Simulation summary

[r2SCAN+rVV10] bilayer of GaSe-type GaInSe2 (Se-Ga-In-Se from the bottom) on GaSe-type GaInSe2 (Se-In-Ga-Se from the bottom) in AbbA CbbC stacking, stacking order: bottom → top, anions: uppercase (remark: not checked against measurements): VBM relative to the vacuum level above (at 0.14 of the way from Γ to K) = -5.962 eV, VBM weight on layer 1 from the bottom = 50 %, VBM weight on layer 2 from the bottom = 50 %, energy of the conduction band bottom at the zone centre with the top-side vacuum level set to zero = -4.489 eV, wavefunction weight on layer 1 from the bottom at the conduction band edge Ec = 50 %, wavefunction weight on layer 2 from the bottom at the conduction band edge Ec = 50 %
[optB86b-vdW] bilayer of MoSiGeN4 (N-Si-N-Mo-N-Ge-N from the bottom) on MoSiGeN4 (N-Ge-N-Mo-N-Si-N from the bottom) in AbBcBbA BaAcAaB stacking, stacking order: bottom → top, anions: uppercase (remark: not checked against measurements): VBM relative to the vacuum level above = -5.860 eV, conduction band minimum relative to the top vacuum level = -4.541 eV
[rev-vdW-DF2 with spin-orbit coupling] a bilayer of PtSSe (S-Pt-Se from the bottom) on ZrS2 in AbC BaC stacking, sites lettered from the bottom, anions in capitals, strained to a common lattice (remark: not checked against measurements): VBM relative to the vacuum level above (at 0.28 of the way from Γ to K) = -5.513 eV, VBM weight on layer 1 from the bottom = 16 %, VBM weight on layer 2 from the bottom = 84 %, EC(M) − E_vac,top = -5.000 eV, wavefunction weight on layer 1 from the bottom at the conduction band edge Ec = 99 %, wavefunction weight on layer 2 from the bottom at the conduction band edge Ec = 1 %
[rev-vdW-DF2 with spin-orbit coupling] 4-layer GaSe in the AbbA-BaaB-AccA-CaaC stacking order, stacking order: bottom → top, anions: uppercase (remark: not checked against measurements): VBM relative to the vacuum level above (at 0.11 of the way from Γ to K) = -5.431 eV, VBM weight on layer 1 from the bottom = 14 %, VBM weight on layer 2 from the bottom = 34 %, VBM weight on layer 3 from the bottom = 36 %, VBM weight on layer 4 from the bottom = 16 %, energy of the conduction band bottom at the zone centre with the top-side vacuum level set to zero = -4.409 eV
[HSE06 on r2SCAN+rVV10 geometries] a bilayer of PtSSe (S-Pt-Se from the bottom) on HfS2 in AbC AbC stacking, sites lettered from the bottom, anions in capitals, strained to a common lattice (remark: not checked against measurements): VBM relative to the vacuum level above (at 0.24 of the way from Γ to K) = -5.937 eV, VBM weight on layer 1 from the bottom = 20 %, VBM weight on layer 2 from the bottom = 80 %, EC(M) − E_vac,top = -4.311 eV, wavefunction weight on layer 1 from the bottom at the conduction band edge Ec = 100 %, wavefunction weight on layer 2 from the bottom at the conduction band edge Ec = 0.00 %
[optB86b-vdW] parallel bilayer of GaSe-type AlS in AbbA BccB stacking, stacking order: bottom → top, anions: uppercase (remark: not checked against measurements): VBM relative to the vacuum level above = -6.182 eV, conduction band minimum relative to the top vacuum level = -4.334 eV
[rev-vdW-DF2] antiparallel bilayer of GaSe-type AlSe on SnS2 in AbC AccA stacking, atomic planes listed from the bottom, A/B/C for anions, layers strained to share one in-plane unit cell (remark: not checked against measurements): VBM relative to the vacuum level above = -6.005 eV, conduction band minimum relative to the top vacuum level = -5.341 eV
[rev-vdW-DF2] a bilayer of H-WSTe (S-W-Te from the bottom) on H-WSTe (Te-W-S from the bottom) in AbA BaB stacking, sites lettered from the bottom, anions in capitals (remark: not checked against measurements): VBM relative to the vacuum level above = -3.870 eV, conduction band minimum relative to the top vacuum level = -3.348 eV
[HSE06 on r2SCAN+rVV10 geometries] a bilayer of ZrSSe (S-Zr-Se from the bottom) on PtSe2 in AbC AbC stacking, sites lettered from the bottom, anions in capitals, strained to a common lattice (remark: not checked against measurements): Ev(Γ) vs. top-surface vacuum level = -6.132 eV, VBM weight on layer 1 from the bottom = 98 %, VBM weight on layer 2 from the bottom = 2 %, EC(M) − E_vac,top = -5.058 eV, wavefunction weight on layer 1 from the bottom at the conduction band edge Ec = 1 %, wavefunction weight on layer 2 from the bottom at the conduction band edge Ec = 99 %
[optB86b-vdW] AbA Ba-stacked BP on MoSSe, with the MoSSe atomic planes Se, Mo, S from the bottom up, atomic planes listed from the bottom, A/B/C for anions, layers strained to share one in-plane unit cell (remark: not checked against measurements): VBM relative to the vacuum level above = -5.314 eV, conduction band minimum relative to the top vacuum level = -4.360 eV
[HSE06 on r2SCAN+rVV10 geometries] van der Waals heterostructure of monolayer PtSe2 on polar monolayer In2Te3 (α-In2Se3 structure), 2×2 overlayer on a (√3×√3)R30° polar substrate strained to fit, tetrahedral side up, substrate P↑ (toward PtSe2) (remark: not checked against measurements): valence band maximum relative to the vacuum above (at 0.40 of the way from Γ to K in the supercell's folded zone) = -4.902 eV, VBM weight on layer 1 from the bottom = 100 %, VBM weight on layer 2 from the bottom = 0.00 %, conduction band edge at M in the supercell's folded zone, relative to the vacuum above = -4.150 eV, wavefunction weight on layer 1 from the bottom at the conduction band edge Ec = 6 %, wavefunction weight on layer 2 from the bottom at the conduction band edge Ec = 94 %
[HSE06 on r2SCAN+rVV10 geometries] bilayer of BiTeBr (Te-Bi-Br from the bottom) on BiTeBr (Br-Bi-Te from the bottom) in AcB AcB stacking, stacking order: bottom → top, anions: uppercase (remark: not checked against measurements): Ev(Γ) vs. top-surface vacuum level = -6.529 eV, VBM weight on layer 1 from the bottom = 50 %, VBM weight on layer 2 from the bottom = 50 %, energy of the conduction band bottom at the zone centre with the top-side vacuum level set to zero = -4.817 eV, wavefunction weight on layer 1 from the bottom at the conduction band edge Ec = 50 %, wavefunction weight on layer 2 from the bottom at the conduction band edge Ec = 50 %